N DB with two Al back bonds and one Ga back bond near the SiO2/Al0.25Ga0.75N interfaces on the polar faces, 0.8 Å into the Al0.25Ga0.75N from interface 2, the N face, (000-1), of Al0.25Ga0.75N against SiO2, total charge 0, reaction: N• + H2 → N-H + H | HSE06 (remark: one path at one site in one model; not checked against measurements) | ΔE‡ (forward) 0.07 eV | reverse barrier 0.64 eV | ΔE_rxn -0.58 eV
Si(nPr)(OMe)3 adsorbed on amorphous SiO2 with 4.1 F per nm², 0.69 intact molecules per nm² | r²SCAN+rVV10 (remark: one small patch, and a learned potential made the glass; the surface is metastable, as it has a lower form) | Bader net charge on the adsorbed molecule or its fragments 0.03 e | vacuum energy level shift on adsorption -0.32 eV